## film of crystalline HfTaN2 on a-Al2O3, with 2 O/nm² at the interface
r²SCAN with HSE06 band edges results
remark: a learned potential made the glass; doubtful
p-type barrier height: 2.948 eV

## cubic LuRh2(100)/tetragonal YSi2(001) interface
r²SCAN+rVV10 results
ideal work of separation (W_sep): 4.13 J/m^2
shortest nearest-neighbour distance across the interface: 2.29 Å
work function difference (LuRh2 minus YSi2): -0.51 eV